{"compound": "reaction Al(C2H5)* + H* → Al* + C2H6* on Al-terminated γ-TiAl(110)", "method": "rev-vdW-DF2", "remark": "this method puts whole depositions too far uphill", "reaction energy (each species adsorbed separately) [eV]": 0.89}
{"compound": "CHCHCHC(a) → CHCHC(a) + CH(a) on oxygen-precovered ruthenium (0001) at 11.8 O nm⁻²", "system": "in-plane cell area 1.02 nm²", "method": "optB88-vdW//rev-vdW-DF2", "remark": "not checked against measurements; the layer rearranges into a higher form than its reference, and a lower one may exist", "reaction energy (each species adsorbed separately) [eV]": 0.20}
{"compound": "clean m-HfO2(001)", "system": "etch step HCl(g) → Cl (on 2 Hf) + H (on 1 O) (HCl splitting its H-Cl bond, starting over Hf and O), surface area of 1.06 nm² per cell", "method": "r²SCAN+rVV10", "remark": "not checked against measurements; the surface is metastable, as it has a lower form", "reaction energy (from the separated reactants to the product) [eV]": -2.33}
{"compound": "reaction cyclo[CH2CH2CH2CH2CH]* → cyclo[CH2CH2CH2CHCH]* + H* on Si-terminated NbSi2(10-12)", "method": "rev-vdW-DF2", "remark": "not checked against measurements", "reaction energy (each species adsorbed separately) [eV]": 0.19}
{"compound": "CHC(CF3)O(ads) → CC(CF3)O(ads) + H(ads) on the Rh(111) surface", "method": "r²SCAN+rVV10//rev-vdW-DF2", "remark": "not checked against measurements; the slab's lower magnetic state isn't used", "reaction energy (each species adsorbed separately) [eV]": -0.11}
{"compound": "amorphous-like RuO2 layer on Ru(0001) with 3.8 surface OH per nm² (modelling Ru's native oxide)", "system": "reaction O-H* + HfCl4 → O-HfCl3* + HCl at a full inhibitor layer of acetylacetone (enol) (bound by Hacac + OH* → C5H7O2* + H2O; 2.5 per nm²), less one molecule per cell,, A = 1.57 nm² per cell", "method": "r²SCAN+rVV10", "remark": "not checked against measurements; one patch of a glass that a learned potential made", "reaction energy (from the separated reactants to the separated products) [eV]": -1.60}
{"compound": "step in which adsorbed Al(CH3)2Cl2 and adsorbed Ir(CO)3 react to give adsorbed Ir(CH3)(CO)3 and adsorbed Al(CH3)Cl2 on Al/Ir-terminated IrAl(110)", "method": "optB88-vdW//rev-vdW-DF2", "remark": "this method puts whole depositions too far uphill", "reaction energy (each species adsorbed separately) [eV]": -0.75}
{"compound": "the reaction SiH3SiH2SiH2* → SiH2SiH2* + SiH3* on Si-terminated PtSi(011) (axes b < a < c)", "method": "r²SCAN+rVV10//rev-vdW-DF2", "remark": "not checked against measurements", "reaction energy (each species adsorbed separately) [eV]": -1.61}
{"compound": "Cu2O(100) slab with 5.6 bridge-bonded OH per nm² (native Cu oxide model)", "system": "reaction O-H* + CoCp(CO)2 → O-Co(CO)2* + CpH (CoCp(CO)2 = dicarbonyl(cyclopentadienyl)cobalt), A = 1.43 nm² per cell", "method": "r²SCAN+rVV10", "remark": "not checked against measurements; a structure isn't fully relaxed", "reaction energy (from the separated reactants to the separated products) [eV]": 1.09, "desorption energy of the gaseous product [eV]": 0.86}
{"compound": "bare Cu(111)", "system": "reaction CHO2* → H* + CO2 at a full inhibitor layer of HCOOH (bound by HCOOH → CHO2* + ½ H2; 6.7 per nm²), 1.48 nm² cell", "method": "RPBE//r²SCAN+rVV10", "remark": "r2SCAN+rVV10 missed its lab check on layers' densities and losses; other bonds change too", "reaction energy (to the adsorbed products) [eV]": -0.51, "reaction energy (to the separated products) [eV]": -0.75, "desorption energy of the gaseous product [eV]": -0.23}
{"compound": "the reaction CHNH2* → CNH2* + H* on Mo(111)", "method": "optB88-vdW//rev-vdW-DF2", "remark": "not checked against measurements", "reaction energy (each species adsorbed separately) [eV]": -0.58}
{"compound": "HCOO(ads) → CO2(ads) + H(ads) on the Ir(111) surface", "method": "rev-vdW-DF2", "remark": "not checked against measurements", "reaction energy (each species adsorbed separately) [eV]": 0.20}